Computed values

KTlSe$_{3}$ (space group Cmc2$_{1}$, #36); PBEsol; average volume per atom: 28.1 Å³/atom
NiGaSnSiO6 (space group R3); PBEsol; average volume per atom: 9.9 Å³/atom